Simulation summary

| crystal | system | functional | remark | result |
|---|---|---|---|---|
| OH on the (0001) surface of cobalt | - | r2SCAN+rVV10//rev-vdW-DF2 | the same calculation in rev-vdW-DF2 missed its lab check | formation energy referenced to gas-phase H2O and H2 -0.87 eV |
| interstitial F in amorphous In2O3 | at a site where it rests at charge -1 as a fluoride ion, with F bonded to In at 2.17 Å, In at 2.26 Å, In at 2.55 Å, Fermi level at the conduction band minimum, against ½F2 | HISS | a learned potential made the glass; not checked against measurements; one site in one model | E^f (q = -1) -3.50 eV |
| O interstitial in amorphous In-Ga-Zn-O (In:Ga:Zn = 10:1:1) | at a site where it rests at charge 0 as a peroxide ion, with O bonded to In at 2.28 Å, In at 2.28 Å, and O bonded to Ga at 1.92 Å, In at 2.23 Å, In at 2.60 Å, Fermi level at the conduction band minimum, against ½O2 | r²SCAN | a learned potential made the glass; not checked against measurements, and a related check on crystals missed; a single hole may be bound too weakly; one site in one model; includes a lasting rearrangement of the glass | E^f (q = -1) 0.52 eV |
| Mo2N(001) slab (β phase, Mo/N termination) with Mo(NH2)(PF3)2 adsorbed | - | RPBE//rev-vdW-DF2 | the same calculation in rev-vdW-DF2 missed its lab check; some starts fell apart, so it may be short-lived | energy of formation from Mo(s), HF(g), PH3(g), NH3(g) and H2(g) -2.80 eV |
| single O2 molecule in an interstitial position in amorphous Ga2O3 | site next to a void, relaxing at q = 0 to triplet O2 with no O–metal bonds, Fermi level at the CBM, referenced to gas-phase O2 | DD-PBE0 | a learned potential made the glass; not checked against measurements, and a related check on crystals missed; without dispersion; one site in one model | E^f (q = 0) 0.61 eV; E^f (q = -1) -0.82 eV; E^f (q = -2) -2.32 eV |
| Si-terminated hexagonal MoSi2(10-11) with adsorbed SiH3SiH | - | r2SCAN+rVV10//rev-vdW-DF2 | the same calculation in rev-vdW-DF2 missed its lab check; the surface itself rearranges; some starts fell apart, so it may be short-lived | formation energy referenced to gas-phase SiH4 and H2 -1.49 eV |
| CH2C(C)C(CH2)CH2 adsorbed on Ru(10-15) | - | rev-vdW-DF2 | this method missed its lab check | formation energy referenced to gas-phase CH4 and H2 4.08 eV |
| P atom adsorbed on the Al-terminated Al3Ta(110) surface | - | rev-vdW-DF2 | this method missed its lab check | formation energy referenced to gas-phase PH3 and H2 -0.92 eV |
| BF on the (110) surface of molybdenum | - | optB88-vdW//rev-vdW-DF2 | the same calculation in rev-vdW-DF2 missed its lab check | formation energy (gas-phase references: BH3, HF, H2) -2.57 eV |
| O interstitial in amorphous In-Ga-Zn-O (In:Ga:Zn = 3:1:1) | at a site where it rests at charge 0 as a peroxide ion, with O bonded to Ga at 1.95 Å, Zn at 2.14 Å, In at 2.30 Å, and O bonded to Zn at 2.09 Å, In at 2.26 Å, In at 2.43 Å, Fermi level at the conduction band minimum, against ½O2 | HSE06 (relaxed in HSE06) | a learned potential made the glass; not checked against measurements, and a related check on crystals missed; one site in one model; includes a lasting rearrangement of the glass | E^f (q = -1) 0.59 eV; E^f (q = -2) -0.66 eV |
| Ta((CH3)3CN)(N(CH3)2)2(NH) adsorbed on N-terminated ε-TaN(10-11) | - | RPBE//rev-vdW-DF2 | the same calculation in rev-vdW-DF2 missed its lab check | energy of formation from Ta(s), CH4(g), NH3(g) and H2(g) 5.45 eV |
| CH3NC on the Al/Rh-terminated (110) surface of RhAl | - | optB88-vdW//rev-vdW-DF2 | the same calculation in rev-vdW-DF2 missed its lab check | formation energy (gas-phase references: CH4, NH3, H2) 2.40 eV |
| SiCl adsorbed on Si-terminated ZrSi2(021) (axes c < a < b) | - | RPBE//rev-vdW-DF2 | the same calculation in rev-vdW-DF2 missed its lab check | formation energy (gas-phase references: SiH4, HCl, H2) -1.31 eV |
| chlorine substituting for oxygen in amorphous indium gallium zinc oxide (In:Ga:Zn = 1:2:1) | O site originally coordinated by two Ga (1.84, 1.93 Å), In (2.10 Å) and Zn (2.30 Å), EF at the CBM, referenced to ½Cl2 and ½O2 | DD-PBE0 | a learned potential made the glass; not checked against measurements; one site in one model; includes a lasting rearrangement of the glass | E^f (q = +1) 2.68 eV |
| F_i defect in amorphous In-Ga oxide, cation ratio In:Ga = 1:2 | site of a twofold-coordinated fluoride anion at charge -1, F–Ga and F–In distances of 1.92 and 2.14 Å respectively, Fermi energy at the conduction band edge, with respect to ½F2 | r²SCAN | a learned potential made the glass; not checked against measurements; one site in one model | E^f (q = -1) -3.45 eV |
| SiHN(CH3)2 adsorbed on Si-terminated TiSi2(111) (Strukturbericht C54) | - | r2SCAN+rVV10//rev-vdW-DF2 | the same calculation in rev-vdW-DF2 missed its lab check | formation energy with CH4(g), NH3(g), SiH4(g) and H2(g) as reference species 1.03 eV |
| oxygen interstitial in melt-quenched amorphous InGaZnO4 (3 K/ps) | Fermi energy at the conduction band edge, ½O2 reference, site relaxing to an O–O peroxide dimer in the 0 charge state, with Ga at 2.02 Å and In at 2.22 Å on one end, two In at 2.16 and 2.24 Å on the other | HISS | a learned potential made the glass; not checked against measurements, and a related check on crystals missed; a single hole may be bound too weakly; one site in one model | E^f (q = -1) 0.09 eV |
| CH3C(O)2CHC(CH3)O on the (111) surface of iridium | - | r2SCAN+rVV10//rev-vdW-DF2 | the same calculation in rev-vdW-DF2 missed its lab check | formation energy (gas-phase references: CH4, H2O, H2) 5.11 eV |
| EtCp adsorbed on Si-terminated CoSi2(111) | - | RPBE//rev-vdW-DF2 | the same calculation in rev-vdW-DF2 missed its lab check | formation energy referenced to gas-phase CH4 and H2 8.43 eV |
| CH3C adspecies on the Al termination of CuAl2(001) (theta phase) | - | rev-vdW-DF2 | this method missed its lab check | formation energy referenced to gas-phase CH4 and H2 1.51 eV |
| F_i defect in amorphous In-Ga oxide, cation ratio In:Ga = 1:5 | site of a twofold-coordinated fluoride anion at charge -1, F–Ga and F–In distances of 1.96 and 2.23 Å respectively, Fermi energy at the conduction band edge, with respect to ½F2 | HSE06 (relaxed in HSE06) | a learned potential made the glass; not checked against measurements; one site in one model | E^f (q = -1) -3.27 eV |
| Co(PF3)2 on the Co/Si-terminated (100) surface of CoSi | - | RPBE//rev-vdW-DF2 | the same calculation in rev-vdW-DF2 missed its lab check; a bond is so stretched that an adsorbate may be little more than its pieces; some starts fell apart, so it may be short-lived | energy of formation from Co(s), HF(g), PH3(g) and H2(g) -3.48 eV |
| Al(CH3)2 adsorbate on the NiAl(110) slab with mixed Al–Ni termination and a pre-existing Al adlayer of 12.8 atoms/nm² | surface cell area 0.94 nm² | optB88-vdW//rev-vdW-DF2 | the same calculation in rev-vdW-DF2 missed its lab check on clean surfaces; an adsorbed state may be short-lived | formation energy E_f with respect to solid aluminum and gaseous CH4 and H2 0.55 eV; E_ads − E_ads(clean surface), positive if weaker 0.48 eV |
| interstitial H near the a-Al2O3/a-InGaZn4O7 interface | within amorphous Al2O3, 1.5 Å off interface 2, attached to 1 O in charge state q = +1, to 2 Al in charge state q = -1, electron chemical potential at the VBM of a-InGaZn4O7, H2 molecules as reference | r²SCAN | one site in one model; its depth differs with its charge; not checked against measurements | defect formation energy E_f for q = +1 -2.07 eV |